First-principles data

Compound, Case, Functional, Remark, Result
monolayer H-terminated Si(110) (one H per top Si atom) after adsorbing 1.6 HF molecules per nm², 1.25 nm² surface cell, r²SCAN+rVV10, "a rebuilt layer, which a real surface needn't reach", mean Bader charge before the modification (surface Si bonded to 1 H of the added atoms) 0.33 e; mean Bader charge after the modification (surface Si bonded to 1 H of the added atoms) 1.03 e; mean length of the intact back bonds to Si before the modification (surface Si bonded to 1 H of the added atoms) 2.350 Å; mean length of the intact back bonds to Si after the modification (surface Si bonded to 1 H of the added atoms) 2.343 Å
fluorite calcium fluoride, "sodium at the calcium position, most stable geometry for each charge state", HSE06 hybrid DFT, the supercell may bias an open shell's anisotropy; not checked against measurements, transition level above the valence band top at a hydrostatic volume change of -1.5% (0/-1) 1.213 eV; transition level above the valence band top at a hydrostatic volume change of +1.5% (0/-1) 1.205 eV; transition level above the valence band top at -2% biaxial strain in the (001) plane in the most favourable orientation (0/-1) 1.208 eV; transition level above the valence band top at +2% biaxial strain in the (001) plane in the most favourable orientation (0/-1) 1.178 eV; transition level above the valence band top at -1% strain under uniaxial stress along [110] in the most favourable orientation (0/-1) 1.209 eV; transition level above the valence band top at +1% strain under uniaxial stress along [110] in the most favourable orientation (0/-1) 1.205 eV